DFT results

## NaCl-type HoN
DFT-r2SCAN results
phononic thermal conductivity κph parallel to the crystallographic a axis at 300 K from the BTE at the r2SCAN level: 21.40 W/mK
b-axis κl at T = 300 K obtained by solving the BTE with the r²SCAN functional: 21.40 W/mK
κL,c(300 K) from DFT (r2SCAN) + phonon BTE: 21.40 W/mK
phonon mean-free-path at a normalised accumulated thermal conductivity of 0.5 at 300 K (Peierls–Boltzmann equation, r²SCAN): 27.5 nm
direction-averaged phonon thermal conductivity of the isotopically pure crystal at 300 K from the Boltzmann transport equation with r2SCAN: 21.40 W/mK
four-phonon contribution to the total scattering rate of heat-carrying phonons at 300 K (BTE, r2SCAN): 13.0 %

## GaZn3Ba4 (space group Pmm2, No. 25)
r2SCAN, with independent particles results
k_film(193 nm): 1.25
n_film(193 nm): 0.67

## La3BiO6 (space group R-3), (21-34) surface
DFT-r2SCAN results
surface energy per unit area: 0.74 J m⁻²

## V2Au2O7 (space group C2/c, No. 15)
r2SCAN+U results
shear modulus: 13 GPa
modulus of elasticity: 34 GPa

## Ti2CoO5 (space group Cmcm, No. 63)
r2SCAN+DMFT at 600 K with no U on the anions results
photon energy at which an insulator's DMFT absorption coefficient reaches 5 μm⁻¹: 2.9 eV
share of incident solar energy absorbed by a 200 nm thin film in DMFT: 12.1 %
DMFT-calculated linear absorption coefficient for 633 nm light: 0.0 per μm
R(633 nm) from DMFT: 17 %
paramagnetic-phase gap from DMFT optics: 2.3 eV

## AlSc3O (space group Pm-3m, No. 221)
Meep, on r2SCAN results
WGP extinction ratio at 365 nm: 20.0 dB
TM transmittance of the wire-grid polarizer at 365 nm: 63 %

## SnCa3Se4 (space group P4/mmm, No. 123), (001) slab
DFT-r2SCAN results
surface energy per unit area: 0.32 J m⁻²

## vysotskite (PdS) (space group P4_2/m, No. 84)
r2SCAN with the gap of HSE06, with independent particles results
k_film(365 nm): 2.27
n_film(365 nm): 3.27

## Co3ScB2 (space group P6/mmm, No. 191)
DFT-r2SCAN results
max. atomic moment: 0.55 μ_B
saturation magnetization: 0.00 T
abs(P(EF)): 0.00 %
energy advantage of parallel spin alignment over the best alternative arrangement: -12 meV per magnetic atom

## tetragonal InTe
r2SCAN+rVV10 results
shear modulus: 15 GPa
modulus of elasticity: 38 GPa

## Gd2Si2O7 (space group P2_1/c, No. 14)
DFT-r2SCAN results
bulk modulus K: 113 GPa

## AlSr2BaO4F (space group I4/mcm, No. 140)
DFT-r2SCAN results
κL,c(300 K) from DFT (r2SCAN) + phonon BTE: 3.51 W/mK

## MgZrO3 (space group R3c)
G0W0 from r2SCAN results
minimum vertical gap from one-shot GW before the excitonic correction: 7.23 eV

## ThCoGe2 (space group Cmcm)
the Boltzmann equation for a metal (r2SCAN, scaled by Ziman's formula, with PBEsol's spin-orbit correction) results
r2SCAN Ziman electron-phonon resistivity at 77 K, SOC-corrected where applicable: 5.31 μΩ·cm

## SrV2O6 (space group Pbcn)
strained cells' levels (r2SCAN, without spin-orbit coupling) results
electron deformation potential: 1.2 eV

## CaAs2O6 (space group P-31m)
DFT-HSE06 results
theoretical Eg^dir: 6.16 eV
ρ: 4.60 g/cm3
energy relative to competing phases: -69 meV atom⁻¹